When the (111) face of cubic rubidium hexafluorotitanate (Rb termination above 3 F, from the bulk band edges) is calculated with r²SCAN, the electron affinity is 2.86 eV.
We ran r²SCAN+rVV10 on the (100) face of ZnCaSrSb2 in Cmc2_1, orthorhombic (ZnCaSrSb2 termination above ZnCaSrSb2, from the bulk band edges) and found that its electron affinity is 3.33 eV.